Simulation summary

DFT-HSE06 gives the N–vacancy complex (N_O–V_O) in cubic Y₂O₃ a (0/−1) defect level above the top of the valence band of 4.55 eV, a (0/−1) defect level below the bottom of the conduction band of 1.11 eV, a (−1/−2) defect level above the top of the valence band of 5.61 eV and a (−1/−2) defect level below the bottom of the conduction band of 0.05 eV.
DFT-r2SCAN gives lacunar spinel GaV₄Se₈(110) surface (F4̄3m) (outermost layer Se, subsurface Se and V) a surface energy σ of 0.47 J m-2.